Computed values

## D03 Fe3Si
r2SCAN results
formation energy: -0.2 eV per atom
experiment: formation enthalpy -94.13 kJ/mol

## ScGe [No. 189]
r2SCAN results
formation energy: -0.8 eV per atom

## TiNb3Al8 [No. 123]
r2SCAN results
formation energy: -0.4 eV per atom

## Mg5Cd24SnSe30 [No. 1]
HSEsol results
formation energy: -0.8 eV per atom

## TiRhGe [No. 62]
r2SCAN results
formation energy: -0.8 eV per atom

## TaIrSn [F-43m]
HSE06 results
formation energy: -0.7 eV per atom

## Ca7ZnMn8Te8O48 [No. 149]
r2SCAN+U results
formation energy: -2.0 eV per atom

## ScHf6Sn2N6 [No. 166]
r2SCAN results
formation energy: -1.6 eV per atom

## Li10Mg9Ta4O24 [No. 1]
r2SCAN results
formation energy: -2.8 eV per atom

## Mn15O16 [No. 123]
r2SCAN+U results
formation energy: -2.0 eV per atom

## Hf2Ta4Rh7Sb7 [No. 1]
r2SCAN results
formation energy: -0.7 eV per atom

## KPtP [No. 62]
PBEsol results
formation energy: -0.5 eV per atom

## SbTeS [No. 2]
r2SCAN+rVV10 results
formation energy: -0.2 eV per atom

## Li2Mg(CO3)2·2H2O [No. 14]
r2SCAN+rVV10 results
formation energy: -1.7 eV per atom

## CuIn [No. 62]
r2SCAN results
formation energy: 0.0 eV per atom

## CaIrSi [P4/nmm]
PBEsol results
formation energy: -0.8 eV per atom